{"formula": "monoclinic (P21/c) ZrO2 with Ta on 6.25% of the cation sites and N on 3.12% of the anion sites", "case": "stress-free, one quasi-random Zr30Ta2O62N2 cell", "xc": "PBEsol", "remark": "not checked against measurements", "direction-averaged optical permittivity": 5.48}
{"formula": "Sn-doped polar orthorhombic Hf0.5Zr0.5O2 (Pca2₁) with Sn on 6.25% of cation sites", "case": "fully relaxed, single Hf15Zr15Sn2O64 SQS", "xc": "r2SCAN", "remark": "not checked against measurements", "direction-averaged optical permittivity": 4.85}